{"compound": "LaMnNi₂", "space_group": "R-3m", "method": "r2SCAN", "magnetization M [Bohr magnetons per atom]": 0.00}
{"compound": "Tl₂UZr₂Se₆", "space_group": "C2/m", "method": "r2SCAN+rVV10", "avg. Bader vol. (Tl) [Å³]": 30.8, "avg. Bader vol. (U) [Å³]": 21.4, "avg. Bader vol. (Zr) [Å³]": 14.3, "avg. Bader vol. (Se) [Å³]": 32.7}
{"compound": "SrMgIr", "space_group": "Pnma", "method": "r2SCAN", "density of states at the Fermi level [per eV per atom]": 0.45}
{"compound": "PtRuO₄", "space_group": "I4₁md", "method": "r2SCAN", "linear pressure coefficient of Eg [meV/GPa]": -8.4, "calculated ∂Eg/∂(ln V) [eV]": 2.18, "calculated slope of the minimum direct gap vs. ln(V/V0) [eV]": 1.80, "fractional change in magnetic moment per fractional change in volume": 0.94, "K [GPa]": 260}
{"compound": "Tl3DyTm2Se6", "space_group": "C2/m", "method": "HSE06", "remark": "4f levels left out", "calculated direct band gap [eV]": 2.12, "calculated band gap including spin-orbit coupling [eV]": 1.49, "calculated spin-orbit-corrected direct band-gap energy [eV]": 1.88}
{"compound": "BiMnNbO₅", "space_group": "P-1", "method": "r2SCAN+U", "energy above hull (E_hull) [meV atom⁻¹]": 48, "ρ_calc [g/cm3]": 5.94, "formation enthalpy with spin-orbit coupling [eV atom⁻¹]": -2.203}
{"compound": "NiPdSn₄", "space_group": "P4/mmm", "method": "r2SCAN", "width of the hyperbolic region [eV]": 0.00, "average interband contribution to Im(ε) in the 800–2500 nm range": 20}
{"compound": "La4Ni4Bi3Sb5", "space_group": "P-4m2", "method": "r2SCAN+rVV10", "bare conduction-electron plasma energy Ep [eV]": 3.66, "lowest principal unscreened plasma frequency [eV]": 1.89, "position of the lowest plasmon resonance [eV]": 14.40, "solar absorptance αs (opaque) [%]": 43, "daylight transmission at 10 nm thickness [%]": 34, "width of the hyperbolic region [eV]": 0.00}
{"compound": "Sc₂RhZn", "space_group": "Fm-3m", "method": "r2SCAN", "bare conduction-electron plasma energy Ep [eV]": 5.38, "position of the lowest plasmon resonance [eV]": 13.41, "−Re(ε)/Im(ε) at a wavelength of 633 nm": 0.07, "solar absorptance αs (opaque) [%]": 42, "daylight transmission at 10 nm thickness [%]": 49, "average interband contribution to Im(ε) in the 800–2500 nm range": 25}
{"compound": "BaMg₂In₂", "space_group": "P4/nmm", "method": "r2SCAN", "stiffness coefficient c11 [GPa]": 59.8, "stiffness coefficient c12 [GPa]": 14.8, "stiffness coefficient c13 [GPa]": 27.7, "stiffness coefficient c33 [GPa]": 54.6, "stiffness coefficient c44 [GPa]": 21.1, "stiffness coefficient c66 [GPa]": 19.2}
{"compound": "EuIn₄", "space_group": "C2/m", "method": "r2SCAN", "magnetisation μ0M [T]": 0.59, "spin polarisation at the Fermi level [%]": 21}
{"compound": "LiCuO", "space_group": "I4/mmm", "method": "r2SCAN", "modulus of rigidity (G) [GPa]": 35.7, "Young's modulus E [GPa]": 93.2, "Poisson's ratio": 0.31, "ρ_calc [g/cm3]": 4.26, "K [GPa]": 77.7, "universal elastic anisotropy (AU)": 0.98}